gaseous Ir(PF3)3, name: tris(trifluorophosphine)iridium
functional: ωB97M-V//ωB97X-D3(BJ)
remark: not checked against measurements
ionization energy without geometry relaxation: 8.15 eV
adiabatic ionization energy (AIE): 7.42 eV
vertical electron affinity EA_v: 2.22 eV
adiabatic electron affinity: 3.25 eV
anion vertical detachment energy: 4.22 eV

gaseous SnEt2Cl2, name: dichlorodiethyltin
functional: PBE0-D3(BJ)//ωB97X-D3(BJ)
remark: not checked against measurements
ionization energy without geometry relaxation: 9.51 eV
adiabatic ionization energy (AIE): 8.91 eV
adiabatic electron affinity: 1.12 eV
anion vertical detachment energy: 2.69 eV

gaseous GaMe3(C2H4), name: (ethylene)trimethylgallium
functional: CCSD(T)//ωB97X-D3(BJ)
remark: not checked against measurements
ionization energy without geometry relaxation: 9.28 eV
adiabatic ionization energy (AIE): 8.24 eV
adiabatic electron affinity: 0.37 eV
anion vertical detachment energy: 1.72 eV

gaseous Mg(SH), name: (sulfanyl)magnesium
functional: B2GP-PLYP-D3(BJ)//ωB97X-D3(BJ)
remark: not checked against measurements
ionization energy without geometry relaxation: 7.30 eV
adiabatic ionization energy (AIE): 7.29 eV
vertical electron affinity EA_v: 1.22 eV
adiabatic electron affinity: 1.34 eV
anion vertical detachment energy: 1.40 eV

gaseous V(O)H, name: hydridooxovanadium
functional: CCSD(T)//ωB97X-D3(BJ)
remark: not checked against measurements
ionization energy without geometry relaxation: 8.39 eV
adiabatic ionization energy (AIE): 8.03 eV
vertical electron affinity EA_v: 1.12 eV
adiabatic electron affinity: 1.24 eV
anion vertical detachment energy: 1.28 eV

gaseous GeF3Cl, name: chlorotrifluorogermane
functional: r2SCAN-D4//ωB97X-D3(BJ)
remark: this method's mean absolute error is over its lab check's limit
ionization energy without geometry relaxation: 13.07 eV

gaseous YCl3(CO), name: carbonyltrichloroyttrium
functional: ωB97M-V//ωB97X-D3(BJ)
remark: not checked against measurements
ionization energy without geometry relaxation: 11.33 eV
adiabatic ionization energy (AIE): 10.39 eV
vertical electron affinity EA_v: 0.82 eV
adiabatic electron affinity: 1.81 eV
anion vertical detachment energy: 2.61 eV

gaseous LaMeCl2, name: dichloro(methyl)lanthanum
functional: PBE0-D3(BJ)//ωB97X-D3(BJ)
remark: not checked against measurements
ionization energy without geometry relaxation: 8.85 eV
adiabatic ionization energy (AIE): 8.04 eV
vertical electron affinity EA_v: 1.13 eV
adiabatic electron affinity: 1.18 eV
anion vertical detachment energy: 1.30 eV

gaseous GeCl2(NCMe), name: (acetonitrile)dichlorogermanium
functional: ωB97M-V//ωB97X-D3(BJ)
remark: not checked against measurements
ionization energy without geometry relaxation: 9.22 eV
adiabatic ionization energy (AIE): 8.43 eV
adiabatic electron affinity (anion is a weakly bound complex of fragments): 1.47 eV
anion VDE (anion is a weakly bound complex of fragments): 2.13 eV

gaseous SiF2(NHtBu), name: (tert-butylamido)difluorosilicon
functional: B2GP-PLYP-D3(BJ)//ωB97X-D3(BJ)
remark: not checked against measurements
ionization energy without geometry relaxation: 8.24 eV
adiabatic ionization energy (AIE): 6.97 eV
vertical electron affinity EA_v: 0.79 eV
adiabatic electron affinity: 1.64 eV
anion vertical detachment energy: 2.49 eV

gaseous SiH2Et2, name: diethylsilane
functional: B2GP-PLYP-D3(BJ)//ωB97X-D3(BJ)
remark: not checked against measurements
ionization energy without geometry relaxation: 10.19 eV
adiabatic ionization energy (AIE): 9.25 eV

gaseous Rh(dmae)2, name: bis(2-dimethylaminoethoxo)rhodium
functional: ωB97M-V//ωB97X-D3(BJ)
remark: not checked against measurements
ionization energy without geometry relaxation: 6.72 eV
adiabatic ionization energy (AIE): 6.48 eV
adiabatic electron affinity: 0.38 eV
anion vertical detachment energy: 0.65 eV

gaseous YCl3(AsH3), name: (arsine)trichloroyttrium
functional: B2GP-PLYP-D3(BJ)//ωB97X-D3(BJ)
remark: not checked against measurements
ionization energy without geometry relaxation: 10.87 eV
adiabatic ionization energy (AIE): 9.65 eV
vertical electron affinity EA_v: 0.40 eV
adiabatic electron affinity: 0.98 eV
anion vertical detachment energy: 1.39 eV

gaseous MoCl4(NEtMe), name: tetrachloro(ethylmethylamido)molybdenum
functional: B2GP-PLYP-D3(BJ)//ωB97X-D3(BJ)
remark: not checked against measurements
ionization energy without geometry relaxation: 7.90 eV
vertical electron affinity EA_v: 2.63 eV
adiabatic electron affinity: 3.35 eV

gaseous WCl4(NH2), name: amidotetrachlorotungsten
functional: r2SCAN-D4//ωB97X-D3(BJ)
remark: not checked against measurements
ionization energy without geometry relaxation: 8.22 eV
adiabatic ionization energy (AIE): 8.08 eV
vertical electron affinity EA_v: 2.45 eV
adiabatic electron affinity: 2.69 eV
anion vertical detachment energy: 2.90 eV

gaseous Sn(O2CH), name: (formato)tin
functional: PBE0-D3(BJ)//ωB97X-D3(BJ)
remark: not checked against measurements
ionization energy without geometry relaxation: 7.02 eV
adiabatic ionization energy (AIE): 6.94 eV
vertical electron affinity EA_v: 0.55 eV
adiabatic electron affinity (AEA) for forming the rearranged anion: 1.02 eV
E(neutral) − E(anion) at the rearranged anion geometry: 1.56 eV